Relaxed structures from a DFT study of an O vacancy near the interface of amorphous Al2O3 on ZnO(11-20)

They can include metastable forms and reference structures, such as a clean host or a free molecule. Learned potentials proposed many of the starting structures, and made any amorphous part.

A periodic cell (Al50O138Zn64, charge +2), relaxed in r2SCAN:
252
Lattice="11.2082 0 0 0 10.4233 0 0 0 24.4161" pbc="T T T"
Zn 7.572 2.719 0.294
O 3.967 7.202 0.533
O 9.666 1.801 0.648
O 7.579 4.655 0.631
O 7.589 10.103 0.635
Zn 9.572 10.255 0.637
Zn 3.859 5.208 0.654
O 1.905 4.673 0.801
Zn 2.016 7.949 0.796
O 2.015 9.859 0.762
O 3.825 2.117 0.884
Zn 1.929 2.689 0.879
O 9.478 7.284 0.856
Zn 7.667 8.002 0.89
Zn 3.753 0.114 0.991
Zn 9.326 5.273 0.975
O 6.756 2.135 2.185
Zn 6.678 5.232 2.225
Zn 1.062 0.003 2.343
Zn 6.744 0.185 2.345
Zn 10.382 2.565 2.317
O 4.769 4.689 2.301
Zn 4.851 7.839 2.289
O 1.061 1.989 2.416
Zn 4.919 2.73 2.44
O 10.439 4.558 2.381
O 1.146 7.227 2.433
O 6.699 7.225 2.366
Zn 10.5 7.849 2.446
O 4.906 9.83 2.353
O 10.413 9.803 2.35
Zn 1.059 5.28 2.513
O 9.487 1.989 3.949
Zn 7.637 2.661 3.869
O 7.607 4.63 3.896
O 3.922 7.234 3.912
O 7.636 9.816 3.9
Zn 3.922 0.015 3.977
Zn 9.498 0.015 3.968
O 3.925 1.995 3.956
Zn 2.051 2.601 4.014
O 2.05 4.579 4.024
Zn 9.477 5.203 4.015
Zn 3.897 5.261 3.97
O 9.503 7.178 3.991
Zn 7.641 7.832 3.979
Zn 2.066 7.871 4.04
O 2.051 9.838 3.968
Zn 6.719 0.005 5.533
O 6.718 1.983 5.495
Zn 6.706 5.215 5.535
O 1.103 1.972 5.61
Zn 4.857 2.616 5.578
Zn 10.446 2.596 5.558
O 4.836 4.591 5.563
O 10.448 4.57 5.594
Zn 1.102 5.203 5.64
O 1.114 7.18 5.614
O 6.709 7.187 5.578
Zn 4.853 7.817 5.558
Zn 10.454 7.805 5.592
O 4.859 9.791 5.564
O 10.449 9.782 5.56
Zn 1.099 10.422 5.584
Zn 7.658 2.576 7.118
O 7.65 4.55 7.134
O 7.654 9.766 7.131
O 9.521 1.946 7.172
O 3.913 1.959 7.172
Zn 2.048 2.587 7.219
O 2.045 4.56 7.241
Zn 3.905 5.198 7.186
Zn 9.516 5.173 7.226
O 9.515 7.148 7.187
O 3.916 7.172 7.169
Zn 2.053 7.798 7.228
Zn 7.657 7.791 7.185
O 2.046 9.773 7.184
Zn 3.906 10.406 7.161
Zn 9.514 10.394 7.182
O 6.736 1.928 8.747
Zn 6.711 5.167 8.737
Zn 6.715 10.375 8.736
Zn 4.879 2.577 8.762
Zn 10.458 2.555 8.777
O 10.454 4.526 8.839
O 4.841 4.552 8.804
O 1.139 7.131 8.848
O 6.708 7.139 8.796
Zn 4.851 7.791 8.781
Zn 10.488 7.77 8.766
O 10.456 9.743 8.785
O 4.845 9.766 8.771
Zn 1.094 10.4 8.78
O 1.127 1.955 8.854
Zn 1.109 5.154 8.864
Zn 7.701 2.572 10.319
O 7.658 4.537 10.329
O 7.672 9.657 10.309
Zn 3.838 10.408 10.322
O 9.534 1.836 10.38
O 3.951 1.965 10.382
Zn 2.09 2.585 10.443
Zn 3.918 5.172 10.405
O 3.949 7.148 10.415
O 9.568 7.113 10.358
Zn 7.684 7.678 10.389
Zn 2.077 7.756 10.439
O 2 9.724 10.378
Zn 9.531 10.276 10.427
O 2.04 4.569 10.512
Zn 9.539 5.122 10.491
O 6.739 1.823 11.941
Zn 10.609 2.306 11.916
O 4.825 9.786 11.919
Zn 6.71 10.248 11.864
Zn 4.858 2.528 12.022
O 10.521 4.25 12.038
Zn 6.864 5.153 12.031
Zn 4.882 7.795 12.033
O 1.3 1.81 12.123
O 4.904 4.56 12.09
Zn 10.424 7.621 12.054
O 10.395 9.668 12.124
Zn 1.105 10.255 12.061
Zn 1.1 5.113 12.197
O 1.152 7.175 12.196
O 6.747 7.17 12.16
O 9.072 6.288 12.899
O 7.928 4.01 13.158
O 2.495 9.485 13.242
O 3.658 6.902 13.349
O 9.28 1.487 13.413
O 3.741 1.646 13.415
Al 7.685 2.326 13.369
O 2.475 4.235 13.434
O 7.75 9.442 13.375
Al 3.984 5.185 13.501
Al 7.995 7.572 13.501
Al 4.042 10.312 13.494
Al 9.601 4.719 13.555
Al 2.158 7.81 13.562
Al 2.162 2.432 13.686
Al 9.547 9.946 13.824
O 9.746 8.171 14.242
O 0.114 5.546 14.297
O 0.579 2.863 14.38
O 5.252 9.773 14.574
O 11.006 0.212 14.66
O 6.784 1.575 14.672
Al 10.382 1.943 14.804
O 5.065 4.868 14.9
Al 10.874 7.082 15.036
Al 6.912 10.11 14.952
O 9.497 3.678 15.073
O 7.313 7.08 15.056
O 1.15 8.081 15.067
Al 1.307 4.41 15.237
O 8.601 10.171 15.569
O 2.545 3.022 15.75
O 2.714 5.54 15.745
Al 0.921 9.781 15.702
O 2.302 0.335 15.779
Al 5.896 6.203 15.806
Al 3.893 4.135 16.148
Al 6.041 1.769 16.205
O 4.839 7.582 16.262
O 10.136 1.832 16.62
O 10.097 6.604 16.568
Al 8.333 6.781 16.55
Al 10.072 3.606 16.726
O 6.244 0.064 16.821
Al 3.021 1.502 16.831
O 4.606 2.522 16.753
O 0.386 4.463 16.816
O 7.194 5.371 16.767
Al 9.533 0.21 16.959
Al 3.407 6.66 17.012
O 11.018 9.651 17.245
O 7.207 2.325 17.423
O 4.561 5.248 17.455
Al 4.996 9.047 17.499
O 7.743 7.91 17.652
O 3.918 0.02 17.83
Al 7.387 4.036 17.849
O 1.738 6.894 17.779
Al 0.191 5.973 17.954
O 9.129 4.207 18.105
Al 6.921 0.814 18.413
O 8.559 0.05 18.522
O 2.184 1.665 18.48
O 4.009 7.814 18.481
Al 11.196 9.065 18.927
O 2.81 4.226 19.012
Al 4.547 4.539 19.093
O 10.608 7.38 19.1
Al 7.83 8.798 19.061
O 6.19 9.558 19.131
Al 2.875 0.185 19.216
Al 1.363 3.126 19.196
O 6.287 4.062 19.218
Al 2.46 7.669 19.209
O 0.311 4.758 19.303
O 1.707 9.261 19.337
O 10.928 2.369 19.453
Al 9.957 3.939 19.71
O 6.296 1.507 20.04
O 8.662 2.648 20.258
O 10.452 10.004 20.255
Al 9.88 1.308 20.363
O 2.192 6.641 20.528
O 8.197 7.943 20.539
Al 7.01 3.108 20.592
Al 5.649 10.382 20.634
Al 9.771 7.003 20.684
O 3.882 10.363 20.718
Al 2.473 4.831 20.809
O 4.308 4.783 20.841
O 9.451 5.239 20.856
O 1.775 3.111 20.967
O 6.944 4.409 21.805
O 11.077 7.721 21.757
O 6.656 9.701 21.89
O 1.41 0.193 22.102
O 10.235 1.16 22.117
Al 10.954 9.862 22.054
Al 5.38 5.122 22.184
O 5.521 6.885 22.173
Al 1.643 7.124 22.195
Al 7.146 7.846 22.167
Al 1.68 2.007 22.292
Al 3.14 10.142 22.435
Al 8.706 4.954 22.525
O 1.936 5.316 22.458
O 2.973 8.3 22.554
O 8.561 6.825 22.711
O 3.337 1.617 22.769
O 8.835 3.287 23.049
Al 4.622 7.954 23.447
Al 10.174 2.319 23.467
O 4.685 4.207 23.544
O 10.177 9.222 23.511
O 6.164 1.608 23.631
O 0.714 2.843 23.567
O 10.332 5.334 23.588
Al 10.248 7.373 23.6
O 4.553 9.837 23.612
Al 4.599 2.433 23.721
Al 6.39 10.201 23.673
Al 0.879 5.087 23.817
O 6.448 8.28 23.845
O 0.883 7.017 23.93

A periodic cell (Al50O138Zn64, charge +2), relaxed in r2SCAN:
252
Lattice="11.2082 0 0 0 10.4233 0 0 0 24.4161" pbc="T T T"
Zn 7.505 2.723 0.282
O 3.921 7.186 0.529
O 9.638 1.789 0.642
O 7.535 4.667 0.611
Zn 3.798 5.194 0.649
O 7.537 10.097 0.627
Zn 9.521 10.252 0.66
Zn 1.873 2.655 0.847
O 1.851 4.633 0.762
Zn 1.968 7.929 0.769
O 1.974 9.838 0.762
O 3.776 2.102 0.884
O 9.432 7.273 0.864
Zn 7.624 7.992 0.863
Zn 3.712 0.099 0.978
Zn 9.285 5.261 0.998
O 6.73 2.128 2.182
Zn 6.642 5.231 2.213
Zn 6.715 0.174 2.345
Zn 10.35 2.547 2.308
O 4.739 4.676 2.282
Zn 4.82 7.83 2.263
O 4.876 9.819 2.337
Zn 1.028 10.408 2.338
O 1.03 1.97 2.405
Zn 4.888 2.718 2.418
O 10.412 4.538 2.384
O 1.115 7.207 2.423
O 6.67 7.222 2.359
Zn 10.472 7.836 2.437
O 10.378 9.79 2.368
Zn 1.034 5.259 2.479
O 3.912 1.98 3.947
Zn 7.622 2.649 3.859
O 7.592 4.618 3.875
O 3.908 7.221 3.896
O 7.616 9.809 3.904
Zn 3.908 0.001 3.965
Zn 9.479 0.002 3.991
O 9.471 1.976 3.958
Zn 2.037 2.585 3.986
O 2.037 4.562 3.99
Zn 3.882 5.248 3.954
Zn 9.462 5.189 4.014
O 9.485 7.165 3.992
Zn 7.626 7.825 3.957
Zn 2.053 7.856 4.008
O 2.036 9.823 3.958
O 6.725 1.971 5.503
O 4.841 4.577 5.536
Zn 6.709 5.202 5.521
Zn 4.856 7.807 5.523
O 4.86 9.779 5.547
O 1.102 1.958 5.597
Zn 4.862 2.602 5.551
Zn 10.444 2.576 5.558
O 10.451 4.551 5.582
Zn 1.103 5.184 5.608
O 1.109 7.16 5.588
O 6.71 7.175 5.568
Zn 10.454 7.793 5.576
O 10.44 9.771 5.587
Zn 1.092 10.41 5.569
Zn 6.722 10.416 5.551
Zn 7.681 2.561 7.116
O 7.67 4.535 7.11
O 3.929 7.157 7.142
Zn 3.918 10.393 7.147
O 3.93 1.945 7.154
O 9.543 1.925 7.193
Zn 2.065 2.57 7.191
O 2.066 4.543 7.202
Zn 3.924 5.183 7.161
Zn 9.535 5.156 7.214
O 9.53 7.133 7.181
Zn 2.069 7.783 7.176
Zn 7.675 7.782 7.157
O 2.053 9.758 7.166
O 7.665 9.757 7.155
Zn 9.526 10.374 7.226
Zn 4.93 2.572 8.713
Zn 6.757 5.159 8.721
Zn 4.901 7.777 8.724
Zn 10.5 7.763 8.749
O 4.88 9.748 8.74
Zn 1.099 10.384 8.75
O 1.161 1.932 8.84
O 6.78 1.912 8.76
Zn 10.488 2.519 8.797
O 4.885 4.544 8.769
O 10.489 4.494 8.816
Zn 1.136 5.136 8.822
O 1.147 7.116 8.796
O 6.754 7.132 8.784
Zn 6.753 10.358 8.788
O 10.455 9.736 8.866
O 4.017 1.961 10.339
Zn 7.751 2.504 10.341
O 7.708 4.479 10.292
O 9.589 7.076 10.342
Zn 2.142 7.741 10.329
O 2.068 9.711 10.334
Zn 3.92 10.41 10.3
O 9.608 1.822 10.444
Zn 2.157 2.574 10.4
Zn 3.97 5.153 10.375
O 3.998 7.127 10.359
Zn 7.732 7.732 10.358
O 7.659 9.702 10.409
O 2.094 4.553 10.453
Zn 9.574 5.088 10.451
Zn 9.531 10.259 10.545
Zn 4.97 7.792 11.938
O 4.799 9.764 11.927
Zn 1.12 10.32 11.895
O 6.842 1.824 12.033
Zn 10.645 2.391 11.981
Zn 4.971 2.523 11.955
Zn 6.889 5.123 11.96
Zn 10.496 7.627 11.973
O 1.339 1.843 12.097
O 10.563 4.351 12.054
O 4.974 4.546 12.059
Zn 1.182 5.095 12.142
O 6.807 7.112 12.059
O 1.247 7.152 12.092
Zn 6.747 10.199 12.125
O 10.525 9.601 12.237
O 8.059 4.133 13.119
O 9.315 6.554 13.12
O 3.794 1.721 13.294
O 3.8 6.884 13.29
O 8.053 9.303 13.295
O 2.48 9.53 13.292
Al 7.813 2.444 13.403
O 2.544 4.279 13.38
Al 2.29 7.725 13.407
Al 4.105 0 13.535
O 9.364 1.52 13.477
Al 4.082 5.153 13.495
Al 7.87 7.532 13.504
Al 2.245 2.508 13.644
Al 9.695 4.86 13.611
Al 9.622 9.921 13.961
O 0.225 5.54 14.334
O 5.561 10.014 14.335
O 0.662 2.889 14.367
O 11.18 0.251 14.671
O 6.864 1.98 14.823
Al 10.482 1.974 14.854
O 5.052 4.769 14.944
O 7.227 6.921 14.94
O 1.381 8.059 14.924
O 9.883 8.329 14.917
Al 1.5 9.863 14.868
O 9.581 3.731 15.072
Al 11.12 7.067 15.108
Al 6.839 0.173 15.303
Al 1.353 4.403 15.3
O 2.768 0.413 15.459
O 8.595 10.406 15.646
O 2.616 3.038 15.739
O 2.723 5.587 15.772
Al 6.029 6.16 15.868
Al 6.312 3.041 16.091
Al 3.844 4.221 16.252
O 4.919 7.593 16.306
O 6.912 4.693 16.565
Al 9.373 8.117 16.642
O 10.22 1.923 16.667
Al 10.081 3.71 16.747
O 10.483 6.717 16.714
Al 3.23 1.527 16.774
O 4.73 2.685 16.813
O 0.459 4.417 16.901
O 6.255 10.37 16.936
Al 3.455 6.735 17.045
Al 9.405 0.461 17.152
O 7.3 2.376 17.496
O 4.542 5.345 17.535
Al 5.045 9.072 17.545
O 10.411 9.451 17.469
O 7.986 8.035 17.639
O 3.926 0.062 17.807
O 1.809 6.867 17.838
Al 7.503 4.06 18.065
Al 0.28 5.954 18.06
O 9.219 4.345 18.167
O 2.129 1.619 18.319
Al 6.731 0.927 18.372
O 3.997 7.916 18.505
O 8.438 0.29 18.742
O 2.797 4.129 18.931
Al 11.09 8.988 19.034
Al 1.332 3.03 19.122
Al 4.511 4.519 19.109
Al 7.794 8.889 19.096
Al 2.815 0.188 19.151
O 10.638 7.282 19.233
Al 2.459 7.718 19.234
O 6.127 9.535 19.189
O 6.276 4.13 19.305
O 1.619 9.286 19.263
O 10.848 2.317 19.445
O 0.395 4.711 19.43
Al 9.981 3.93 19.789
O 6.146 1.557 20.06
Al 9.695 1.25 20.288
O 8.583 2.713 20.253
O 10.349 9.944 20.313
O 2.167 6.668 20.528
O 8.124 7.935 20.534
Al 5.563 10.394 20.646
Al 6.933 3.113 20.666
Al 2.311 4.805 20.701
O 3.783 10.35 20.696
O 4.185 4.779 20.833
Al 9.685 6.973 20.755
O 1.768 3.005 20.888
O 9.414 5.207 20.917
O 11.004 7.688 21.814
O 6.851 4.421 21.868
O 6.596 9.719 21.893
O 1.319 0.182 22.119
O 10.094 1.151 22.08
Al 10.857 9.886 22.083
Al 5.263 5.128 22.167
O 5.441 6.891 22.16
Al 1.566 7.088 22.188
Al 7.076 7.847 22.152
Al 1.618 1.988 22.262
O 1.765 5.258 22.367
Al 3.054 10.123 22.429
Al 8.617 4.943 22.575
O 2.889 8.282 22.571
O 8.504 6.83 22.702
O 3.261 1.591 22.783
O 8.736 3.26 23.058
Al 10.089 2.295 23.438
Al 4.557 7.949 23.437
O 0.633 2.835 23.519
O 4.587 4.199 23.532
O 10.132 9.218 23.549
O 6.094 1.605 23.629
O 10.246 5.306 23.614
Al 10.211 7.363 23.61
O 4.49 9.825 23.594
Al 4.525 2.425 23.71
Al 6.331 10.198 23.668
Al 0.795 5.026 23.784
O 6.388 8.274 23.836
O 0.84 6.959 23.942

A periodic cell (Al50O138Zn64), relaxed in r2SCAN:
252
Lattice="11.2082 0 0 0 10.4233 0 0 0 24.4161" pbc="T T T"
Zn 7.598 2.711 0.299
O 3.973 7.193 0.515
O 9.665 1.808 0.622
O 7.597 4.664 0.569
Zn 3.864 5.204 0.65
O 7.597 10.109 0.633
Zn 9.579 10.258 0.645
O 2.018 9.857 0.729
O 1.911 4.668 0.769
Zn 2.031 7.944 0.8
O 3.839 2.113 0.865
Zn 1.942 2.687 0.866
O 9.489 7.294 0.855
Zn 7.676 8.012 0.903
Zn 3.753 0.112 1
Zn 9.332 5.286 0.991
O 6.769 2.128 2.154
Zn 6.692 5.211 2.194
Zn 10.388 2.547 2.315
O 4.784 4.671 2.276
Zn 4.859 7.822 2.291
O 4.915 9.812 2.338
O 10.417 9.795 2.347
Zn 1.072 10.408 2.333
Zn 6.75 0.178 2.361
O 1.065 1.971 2.382
Zn 4.928 2.714 2.439
O 10.447 4.54 2.364
O 1.151 7.212 2.414
O 6.705 7.202 2.352
Zn 1.064 5.265 2.502
Zn 10.508 7.843 2.463
O 3.923 1.961 3.928
O 9.483 1.956 3.929
Zn 7.636 2.632 3.867
O 7.608 4.602 3.864
O 3.92 7.202 3.892
O 7.635 9.784 3.9
Zn 2.049 2.568 4
O 2.055 4.545 3.997
Zn 3.903 5.23 3.957
Zn 9.479 5.172 4.01
O 9.5 7.147 3.98
Zn 2.065 7.839 4.04
Zn 7.636 7.8 3.983
O 2.049 9.807 3.952
Zn 3.924 10.404 3.977
Zn 9.498 10.407 3.985
O 6.711 1.936 5.476
O 4.834 4.546 5.544
Zn 6.704 5.168 5.516
O 1.091 1.927 5.578
Zn 10.432 2.546 5.556
Zn 4.849 2.57 5.565
O 10.445 4.521 5.578
Zn 1.1 5.157 5.622
O 1.101 7.134 5.596
O 6.699 7.142 5.57
Zn 4.841 7.774 5.553
Zn 10.442 7.762 5.598
O 4.855 9.747 5.559
O 10.436 9.739 5.579
Zn 1.091 10.376 5.579
Zn 6.72 10.381 5.551
Zn 7.638 2.521 7.111
O 7.638 4.497 7.122
O 3.897 1.91 7.151
O 9.499 1.885 7.163
Zn 2.032 2.539 7.188
O 2.035 4.513 7.23
Zn 3.897 5.147 7.166
Zn 9.506 5.118 7.204
O 3.896 7.122 7.157
O 9.495 7.095 7.187
Zn 2.031 7.746 7.217
Zn 7.635 7.739 7.185
O 2.025 9.722 7.188
O 7.636 9.713 7.164
Zn 9.502 10.333 7.214
Zn 3.891 10.357 7.154
O 6.71 1.866 8.744
Zn 4.859 2.533 8.734
Zn 6.691 5.122 8.71
O 1.103 1.901 8.819
Zn 10.435 2.487 8.762
O 4.823 4.508 8.803
O 10.443 4.46 8.822
Zn 1.093 5.112 8.843
O 1.103 7.089 8.847
O 6.687 7.095 8.813
Zn 4.828 7.746 8.759
Zn 10.45 7.721 8.765
O 4.824 9.718 8.775
Zn 1.06 10.346 8.773
Zn 6.701 10.311 8.778
O 10.413 9.693 8.863
Zn 7.673 2.497 10.298
O 7.63 4.47 10.319
Zn 3.81 10.377 10.302
O 9.515 1.793 10.401
O 3.93 1.935 10.37
Zn 2.068 2.555 10.372
Zn 3.879 5.139 10.379
Zn 9.511 5.053 10.43
O 9.514 7.039 10.369
O 3.916 7.114 10.406
Zn 2.053 7.744 10.408
Zn 7.651 7.664 10.388
O 7.639 9.633 10.41
O 1.956 9.708 10.406
O 2.006 4.536 10.522
Zn 9.507 10.233 10.517
Zn 10.543 2.37 11.917
O 4.812 9.768 11.906
O 6.745 1.826 12.004
Zn 4.854 2.515 11.985
Zn 6.771 5.086 11.959
Zn 10.422 7.601 11.979
Zn 4.834 7.783 11.995
Zn 6.712 10.219 12.005
O 1.22 1.81 12.062
O 10.481 4.328 12.07
O 4.854 4.541 12.1
Zn 1.037 10.239 12.07
Zn 1.098 5.139 12.188
O 6.687 7.087 12.201
O 1.147 7.186 12.209
O 10.34 9.563 12.306
O 9.203 6.523 13.144
O 7.941 4.132 13.17
O 2.482 9.52 13.24
O 9.283 1.548 13.43
O 3.677 1.672 13.353
Al 7.72 2.426 13.367
O 3.652 6.9 13.363
Al 2.107 2.447 13.529
O 2.455 4.236 13.459
Al 3.965 5.178 13.528
Al 2.173 7.84 13.543
O 7.772 9.349 13.501
Al 4.023 10.358 13.454
Al 9.613 4.825 13.597
Al 7.789 7.518 13.552
Al 9.497 9.908 13.993
O 0.185 5.533 14.332
O 0.627 2.835 14.408
O 5.286 9.95 14.508
O 11.004 0.234 14.703
O 6.8 1.858 14.766
Al 10.39 1.971 14.824
O 5.026 4.795 14.915
O 9.682 8.24 14.922
O 9.541 3.729 15.067
Al 11.012 7.045 15.117
O 1.205 8.119 15.064
Al 6.805 0.002 15.162
O 7.382 6.869 15.178
Al 1.357 4.361 15.272
O 8.575 10.421 15.604
Al 0.935 9.818 15.739
O 2.731 5.557 15.768
O 2.358 0.296 15.879
O 2.56 3.027 15.89
Al 5.968 6.027 15.948
Al 6.326 2.857 16.099
Al 3.852 4.167 16.236
O 4.935 7.529 16.237
Al 8.732 7.432 16.262
O 6.92 4.545 16.521
O 10.188 1.928 16.657
Al 10.103 3.702 16.724
O 10.257 6.566 16.657
Al 3.163 1.511 16.839
O 4.731 2.64 16.786
O 0.458 4.446 16.87
O 6.334 10.197 16.867
Al 9.535 0.343 17.025
Al 3.448 6.713 16.988
O 10.994 9.707 17.271
O 7.312 2.245 17.491
O 4.619 5.333 17.482
Al 5.048 9.042 17.451
O 7.886 7.769 17.686
O 1.779 6.911 17.776
O 4.053 0.088 17.868
Al 7.523 3.925 18.03
Al 0.245 5.982 17.992
O 9.212 4.302 18.144
Al 6.825 0.744 18.312
O 4.015 7.874 18.424
O 8.548 0.046 18.543
O 2.252 1.664 18.486
Al 0.017 9.091 18.933
O 2.855 4.229 18.957
Al 7.853 8.779 19.042
Al 4.589 4.536 19.093
O 10.677 7.401 19.135
Al 2.945 0.198 19.213
Al 1.413 3.11 19.163
Al 2.49 7.704 19.192
O 6.216 9.488 19.189
O 6.324 4.065 19.283
O 1.744 9.297 19.308
O 0.396 4.779 19.366
O 10.956 2.386 19.467
Al 10.026 3.968 19.753
O 6.299 1.489 20.039
O 8.674 2.684 20.224
O 10.477 10.02 20.249
Al 9.875 1.313 20.341
O 2.238 6.68 20.515
O 8.225 7.946 20.538
Al 5.688 10.363 20.647
Al 7.017 3.062 20.656
Al 9.795 7.021 20.69
O 3.914 10.344 20.731
O 4.304 4.81 20.825
Al 2.457 4.854 20.757
O 1.836 3.106 20.932
O 9.484 5.258 20.88
O 6.947 4.407 21.826
O 11.098 7.747 21.759
O 6.699 9.706 21.913
O 1.422 0.204 22.09
O 10.22 1.155 22.097
Al 10.964 9.872 22.05
Al 5.38 5.132 22.172
O 5.538 6.896 22.159
Al 1.654 7.137 22.185
Al 7.167 7.859 22.172
Al 1.708 2.018 22.266
O 1.897 5.321 22.406
Al 3.153 10.145 22.438
Al 8.712 4.966 22.553
O 2.984 8.305 22.553
O 8.578 6.841 22.716
O 3.356 1.617 22.755
O 8.854 3.28 22.999
Al 10.184 2.317 23.445
Al 4.638 7.958 23.446
O 0.72 2.844 23.525
O 4.676 4.209 23.52
O 10.191 9.234 23.51
O 6.181 1.616 23.597
O 10.333 5.337 23.593
Al 10.261 7.386 23.608
O 4.569 9.839 23.606
Al 4.614 2.435 23.709
Al 6.403 10.205 23.679
Al 0.879 5.092 23.797
O 6.456 8.275 23.85
O 0.897 7.017 23.919
